First-principles data

## atomic I adsorbed on Si-terminated CoSi2(111) precovered with 3.4 (EtCp) per nm², 1.49 nm² cell
optB88-vdW//rev-vdW-DF2 results
remark: the same calculation in rev-vdW-DF2 missed its lab check on clean surfaces; the layer has a lower arrangement that the search missed
adsorption energy E_ads (negative = bound): -2.41 eV

## (1,3-cyclohexadiene)(methylcyclopentadienyl)iridium adsorbed on bare Ir(111), molecular adsorbate, areal density 0.98 nm⁻²
rev-vdW-DF2 results
remark: the same calculation in r2SCAN+rVV10 missed its lab check; partly dissociated, with a bond stretched by over 18%
adsorption energy (negative if bound): -3.04 eV

## octafluorocyclobutane adsorbed on θ-TaN(0001), with a full layer of NH in the places of the next N, molecular adsorbate, areal density 1.12 nm⁻²
rev-vdW-DF2 results
remark: not checked against measurements; an idealized termination
adsorption energy (negative if bound): -0.28 eV

## SiHCl₃ adsorbate on the Si-terminated (011) surface of PtSi (axis setting b < a < c) precovered with 17.7 Pt atoms per nm², periodic surface cell of 1.58 square nanometres
RPBE//rev-vdW-DF2 results
remark: the same calculation in rev-vdW-DF2 missed its lab check on clean surfaces; an adsorbed state may be short-lived; it may split as it lands
adsorption energy E_ads (negative = bound): 0.31 eV

## MoO₂Cl₂ adsorption on SH- and H-covered Ge(100)-2×1, one SH and one H per dimer, all SH on the same side of the row, molecular adsorbate, areal density 0.78 nm⁻²
HSE06-D3//r²SCAN+rVV10 results
remark: not checked against measurements
adsorption energy (negative if bound): -0.84 eV

## Mo(CH₂CHCH₂)₄ on Mo(110) with 9.1 preadsorbed CO per nm², periodic surface cell of 1.75 square nanometres
rev-vdW-DF2 results
remark: this method missed its lab check on clean surfaces; includes a transfer of charge that depends on the cell, and is probably overstated
adsorption energy E_ads (negative = bound): -0.86 eV

## EtOH adsorbed on bare amorphous Al2O3, molecular adsorbate, areal density 0.90 nm⁻²
HSE06-D3//r²SCAN+rVV10 results
remark: not checked against measurements; one small patch, and a learned potential made the glass; at best metastable, as a reacted form is lower in r2SCAN+rVV10
adsorption energy (negative if bound): -1.53 eV

## atomic I adsorbate on Si-terminated NbSi₂(101̄2) with a preadsorbed Si density of 13.7 per nm², periodic surface cell of 1.53 square nanometres
rev-vdW-DF2 results
remark: this method missed its lab check on clean surfaces; the surface itself rearranges; the layer has a lower arrangement that the search missed
adsorption energy E_ads (negative = bound): -2.63 eV
change in adsorbate binding energy from the clean surface (positive = weakened, negative = strengthened): 0.19 eV